Simulation summary

Calculations on neutral La(Al) (site 1 of 4) in SrLa3Al8 (Cm) (36-site supercell, all Δμ = 0 relative to the elemental phases) with DFT (PBEsol) yield a formation enthalpy of 1.74 eV.
With DFT (r2SCAN), we obtain for neutral V(Se) (site 2 of 3) in a sheet of Hf2Pt2S3Se5 (36-site supercell, all Δμ = 0 relative to the elemental phases) a formation enthalpy of 1.24 eV.
With PET-MAD-S 1.6 (machine-learned potential), we obtain for neutral Vac(Mo) in VMo4Ge3 (C2/c) (32-site supercell, all Δμ = 0 relative to the elemental phases) a formation enthalpy of 1.08 eV.
With BLYP, we obtain for neutral V(Ga) (site 6 of 6) in Ga6Al2NP7 (Pm) (32-site supercell, all Δμ = 0 relative to the elemental phases) (remark: doubtful: it includes the strain energy of another functional's geometry) a formation enthalpy of 3.78 eV.
Calculations on neutral V(Te) (site 7 of 7) in MgCd5ZnTe7 (R3m) (42-site supercell, all Δμ = 0 relative to the elemental phases) with DFT (LDA) (remark: doubtful: it includes the strain energy of another functional's geometry) yield a formation enthalpy of 3.19 eV.
With r²SCAN+rVV10, we obtain for a neutral Sc-on-Mo antisite in MgSc2MoO6 (R3) (40-atom cell, from the pure elements) (remark: doubtful: it includes the strain energy of another functional's geometry) a formation enthalpy of -5.59 eV.
With hybrid DFT (HSE06), we obtain for neutral V(Pd) in Pd3Bi2S2 (I2_13) (28-site supercell, all Δμ = 0 relative to the elemental phases) (remark: doubtful: it includes the strain energy of another functional's geometry) a formation enthalpy of 1.57 eV.
Calculations on neutral V(Au) (site 2 of 4) in YTiAu6 (Pmm2) (32-site supercell, all Δμ = 0 relative to the elemental phases) with MS0 (remark: doubtful: it includes the strain energy of another functional's geometry) yield a formation enthalpy of 1.29 eV.
With r²SCAN+rVV10, we obtain for neutral O(i) in Rb2Zn2OS2 (C2/m) (28-site supercell, all Δμ = 0 relative to the elemental phases) a formation enthalpy of -0.60 eV.
Calculations on neutral Ir(Hf) in ScHfIrCo (F-43m) (32-site supercell, all Δμ = 0 relative to the elemental phases) with MACE-MPA-0 (machine-learned potential) yield a formation enthalpy of 1.78 eV.
Calculations on neutral V(Se) in NaCrSe2 (P-3m1) (36-site supercell, all Δμ = 0 relative to the elemental phases) with DFT (LDA) (remark: doubtful: it includes the strain energy of another functional's geometry) yield a formation enthalpy of 3.12 eV.
Calculations on neutral V(Ni) in HfNi4Au (F-43m) (24-site supercell, all Δμ = 0 relative to the elemental phases) with hybrid DFT (HSE06) (remark: doubtful: it includes the strain energy of another functional's geometry) yield a formation enthalpy of 1.42 eV.
Calculations on a neutral H interstitial in Cd2SeTe (P3m1) (36-atom cell, from the pure elements) with r²SCAN+D3(BJ)-ATM+SOC (remark: doubtful: it includes the strain energy of another functional's geometry) yield a formation enthalpy of 1.89 eV.
Calculations on neutral Zr(Cu) in HfZr2Cu (P4/mmm) (32-site supercell, all Δμ = 0 relative to the elemental phases) with SevenNet-l3i5 (machine-learned potential) yield a formation enthalpy of 1.43 eV.
With hybrid DFT (HSE06), we obtain for neutral V(Au) in Ba5RhAu2 (Pbam) (32-site supercell, all Δμ = 0 relative to the elemental phases) (remark: doubtful: it includes the strain energy of another functional's geometry) a formation enthalpy of 1.48 eV.
Calculations on neutral antisite vanadium on the Nb sublattice in VTa3NbC5 (R3m) (40-site supercell, all Δμ = 0 relative to the elemental phases) with DFT (PBEsol) yield a formation enthalpy of 0.48 eV.